| Compound | Case | Theory | Remark | Result |
|---|---|---|---|---|
| monoclinic HfO2(-111), starting from the bare surface, with 2 F put in place of O at 0.8 per nm² | recoil ejection of HfF from the surface, HfF (bridging ligands included) given a 22.75 eV kick normal to and out of the surface, 6 Hf-O and 2 F-Hf bonds to the surface, Hf lying 1.59 Å below the top atom, 1.31 nm² lateral cell, 0 K, one MD run, desorbing fragment = kicked atoms with retained ligands, minus any fragments that broke loose | r2SCAN molecular dynamics | may be off, as the trajectory didn't conserve energy well | force pulling the departing fragment back (at 101.75 fs) 3.57 eV/Å; force pulling the departing fragment back (at 127.65 fs) 0.74 eV/Å; force pulling the departing fragment back (at 153.57 fs) 2.34 eV/Å; force pulling the departing fragment back (at 183.97 fs) -0.25 eV/Å; force pulling the departing fragment back (at 218.18 fs) -1.67 eV/Å; force pulling the departing fragment back (at 256.99 fs) -0.79 eV/Å |
| bare α-Al2O3(1-102) | etch step *Al + *OH + HF(g) → *Al-F + H2O(g) (HF turning OH into H2O; once the site has reacted with 1 HF), 1.22 nm² cell | r2SCAN+rVV10 | not checked against measurements; a better way to the gas may need less | desorption energy of the gaseous product 2.56 eV |